Simulation summary

Calculations on the reaction H2O(g) → OH* + H* (dissociative adsorption; OH goes to the In atom and H to the Sb atom) at two bonded surface atoms (bare In and bare Sb) on clean InSb(110) (1.80 nm² cell) with r2SCAN+rVV10 yield a Bader charge of the reacting Sb atom at the transition state of -0.23 e, a Bader charge of the reacting In atom at the transition state of 0.85 e, a Bader charge of the reacting O atom at the transition state of -1.16 e and a Bader charge of the reacting H atom at the transition state of -0.03 e. With r2SCAN+rVV10, we obtain for the reaction PH2C(CH3)3(g) → PHC(CH3)3* + H* (dissociative adsorption; PHC(CH3)3 goes to the Al atom and H to the Sb atom) at two bonded surface atoms (bare Al and bare Sb) on unpassivated clean AlSb(110) surface (in-plane supercell area 1.61 nm²) a Bader charge of the reacting Sb atom at the transition state of -1.27 e, a Bader charge of the reacting Al atom at the transition state of 1.87 e, a Bader charge of the reacting P atom at the transition state of 0.34 e and a Bader charge of the reacting H atom at the transition state of -0.10 e.